Computed values

Within rev-vdW-DF2, N(CH3)2/Al-terminated Al3Ti(110) with an C precoverage of 8.6 nm⁻² (in-plane cell area 1.4 nm²) (remark: this method missed its lab check on clean surfaces; the surface itself rearranges; the layer rearranges into a lower form than its reference; the layer has a lower arrangement that the search missed; may include a further rebuilding of the surface) is found to have a formation energy (against CH4(g), NH3(g) and H2(g)) of -0.41 eV and a change in adsorption energy from the clean surface (positive if weaker) of -1.17 eV.
NiI adsorbed on the Al-terminated NiAl(100) surface was studied in RPBE//rev-vdW-DF2 (remark: the same calculation in rev-vdW-DF2 missed its lab check), where its formation energy (against Ni(s), HI(g) and H2(g)) equals -2.28 eV.
Within HISS, vacant P site near the interface of pseudomorphic In0.5Ga0.5P on GaAs(001) (0.7 Å into the In0.5Ga0.5P from interface 1, at a site bonded to 3 Ga + 1 In, Fermi level at the VBM of GaAs, against black P) (remark: one site in one model; includes a wider rearrangement of the stack; not converged with the cell's size; not checked against measurements) is found to have a formation energy (charge -3) of 7.50 eV.
Al(hfac)Cl adsorbed on Al/Cu-terminated θ-CuAl2(101) (hfac: hexafluoroacetylacetonate) was studied in rev-vdW-DF2 (remark: this method missed its lab check), where its formation energy (against Al(s), HCl(g), H2O(g), CH4(g), HF(g) and H2(g)) equals 5.17 eV.
Within HISS, interstitial H at the interfaces of SiO2 on both polar surfaces of GaN (1.2 Å into the GaN from interface 1, the Ga face, (0001), of GaN against SiO2, bonded to 1 N at charge +1, bonded to 1 Ga at charge -1, Fermi level at the VBM of GaN, against H2 molecules) (remark: one site in one model; its depth differs with its charge; not checked against measurements) is found to have a formation energy (charge -1) of 2.85 eV.
adsorbed SiCl2N(CH3)2 on Si/Ti-terminated Ti5Si3(0001) was studied in optB88-vdW//rev-vdW-DF2 (remark: the same calculation in rev-vdW-DF2 missed its lab check; the program warned about an electronic state), where its formation energy (against CH4(g), NH3(g), SiH4(g), HCl(g) and H2(g)) equals -3.42 eV.
CH2C(O)CHC(CH)O adsorbed on Rh(100) was studied in optB88-vdW//rev-vdW-DF2 (remark: the same calculation in rev-vdW-DF2 missed its lab check), where its formation energy (against CH4(g), H2O(g) and H2(g)) equals 4.62 eV.
Within RPBE//rev-vdW-DF2, the SiHI2–TiSi2(131) adsorption system (Strukturbericht C54 substrate, Si/Ti termination, Miller indices in the a < b < c setting) (remark: the same calculation in rev-vdW-DF2 missed its lab check; some starts fell apart, so it may be short-lived) is found to have a formation energy (against HI(g), SiH4(g) and H2(g)) of -2.61 eV.